Simulation summary

We ran LAK on r²SCAN geometries on an In atom (with a share of the trapped electrons; neighbours O at 2.10, 2.13 and 2.14 Å; nearest metal In at 2.79 Å; 2.74 Å from the defect) at interstitial H (charge -1; as a hydroxyl; nearest metals Zn at 2.4 Å, Ga at 2.5 Å, Ga at 2.5 Å, In at 2.7 Å and Zn at 3.2 Å) in InGaZnO4 (amorphous) (remark: such values missed their lab check, which had only other elements; a learned potential made the glass; metals trap two of the electrons, and in HSE06 such forms are almost never as stable as charge +1; includes a lasting rearrangement of the glass; the sign means little, as η is near 1) and found that its quadrupole coupling C_Q of ¹¹⁵In is -231 MHz and its field-gradient asymmetry η is 0.81.